Calculated properties

With r2SCAN+rVV10, we obtain for a neutral Sb atom on As's site in clean GaAs(110), strained by +3.0% in its plane (1.44 nm² cell) a Bader charge of the Sb atom in the top atomic layer of -0.28 e, a Bader charge of Sb in the first subsurface layer of -0.41 e, a Bader charge of the Sb atom in the third atomic layer of -0.42 e, a net Bader charge on the Sb atom, fourth atomic layer of -0.40 e and a Bader charge of the Sb atom in the sixth atomic layer of -0.41 e.
Calculations on an antimony dopant on a phosphorus site in ordered In₀.₂₅Al₀.₇₅P in P4̄3m, cubic (atomically ordered alloy) with DFT-r2SCAN yield a Bader charge of the Sb atom in charge state +1 of -1.33 e and a Bader charge of the Sb atom in charge state 0 of -1.58 e.